r²SCAN predicts that Co3CuAl2 (P3m1, trigonal) (at 3 GPa) has a magnetic moment of 0.79 Bohr magnetons per atom.

rev-vdW-DF2 predicts that SnGe3Se2Te2 (Pm, monoclinic) (+6.75% shear strain between [010] and [001]) has an energy relative to the unstrained structure of 4.004 meV atom⁻¹ and a τ_shear of 0.569 GPa.

LDA predicts that Ga2TeS (P4/mmm) (remark: without LO-TO splitting) has a highest phonon wavenumber at q = 0 (without LO–TO splitting) of 201 cm-1.

PBEsol predicts that VNi7 (I4/mmm, tetragonal) has a formation enthalpy of -0.13 eV/atom.

vdW-DF2 predicts that Nb4S6TeSe (Pm, monoclinic) (remark: doubtful: it includes the strain energy of another functional's geometry) has a formation enthalpy of -0.94 eV/atom.

HSE06 predicts that Nb6CuP2 (P-62m, hexagonal) has an average volume per atom of 15.8 Å³/atom.

TM gives Tl2BiO5 (C2/c, monoclinic) an electronic density of states near the Fermi level (within about 0.4 eV) of 0.197 states/eV per atom.

r²SCAN gives KCaSbCl6 (P312, trigonal) an effective mass of electrons of 1.17 mₑ.

SG4 predicts that ScAgZn6 (Cmmm, orthorhombic) (P4/mmm order) has an electronic density of states near the Fermi level (within about 0.4 eV) of 0.312 states/eV per atom.

r²SCAN gives Y2Co5P2 (P4/mmm, tetragonal) (remark: doubtful) an average volume per atom of 13.9 Å³/atom.

r2SCAN+D3(BJ) gives TaPtSe3Te (Cm) (-2% biaxial strain in the (100) plane) a lattice constant a of 14.20 angstrom, a lattice parameter b of 3.569 angstrom, a unit-cell edge length c of 6.034 angstrom, a volumetric mass density of 8.877 g/cc, a mean nearest-neighbour distance of 2.539 angstrom and a shortest center-to-vertex distance in the Ta coordination polyhedron of 2.451 angstrom.

HSE12s gives a two-dimensional (2D) nanosheet of Sn2SeTe (+1% biaxial strain in its plane) an effective mass of electrons of 0.16 mₑ.

PET-OMAD-S (machine-learned potential) gives Bi3Sb2Se2 (C2/m, monoclinic) a lowest zone-center optical phonon frequency (negative if imaginary) of 18.64 cm-1.

SevenNet-l3i5 (machine-learned potential) predicts that V3Al2C2N3 (R3m, rhombohedral) has an average volume per atom of 8.8 Å³/atom.

rVV10 predicts that TaWSn2S8 (P3m1, trigonal) (on the lattice of TaWV2S8) (remark: doubtful: the result may have an error that comes from the set-up or the analysis) has a G_Hill of 21.90 GPa, a Young's modulus (Voigt–Reuss–Hill average) of 60.20 GPa, an elastic constant C13 of 33.43 GPa and an elastic constant C44 of 2.02 GPa.

MACE-MPA-0 (machine-learned potential) predicts that Mn4CoIr7 (C2) (remark: not the ground state) has an average volume per atom of 13.5 Å³/atom.

BEEF-vdW gives Nb8CuNi3Pt12 (R-3m, rhombohedral) a formation enthalpy of -0.28 eV/atom.

PBEsol+U predicts that LaMn2Sn2 (I4/mmm, tetragonal) has an electronic density of states near the Fermi level (within about 0.2 eV) of 0.839 states/eV per atom and a maximum site-projected spin moment of 3.257 Bohr magnetons.

r²SCAN gives CsCoC4O4 (I-4, tetragonal) (-1.5% biaxial strain in the (001) plane, other dimensions held) a mean nearest-neighbour distance of 1.421 angstrom, a shortest center-to-vertex distance in the Co coordination polyhedron of 1.737 angstrom and a d_max from Co to its first coordination shell of 1.737 angstrom.

r²SCAN predicts that Sn5Ge10Pb (P3m1) (-2% biaxial strain in the (0001) plane) has an electronic density of states near the Fermi level (within about 0.4 eV) of 0.113 states/eV per atom and a ⟨σ_∥⟩ (tension positive) of -2.679 GPa.

r2SCAN+rVV10 gives C2H6Mg (P2_1/c, monoclinic) an average volume per atom of 8.4 Å³/atom.

r2SCAN0 gives CdZn3Te4 (I-42m, tetragonal) a theoretical lowest direct bandgap of 3.013 eV.

GLLB-SC predicts that TeAsI (P21/m) (-1.2% biaxial strain in the (100) plane) has an effective mass of electrons of 0.28 mₑ.

PBEsol predicts that hafnium zirconate (HfZrO4) (P-4m2, tetragonal) (-1.2% biaxial strain in the (001) plane) has an effective mass of electrons of 0.84 mₑ.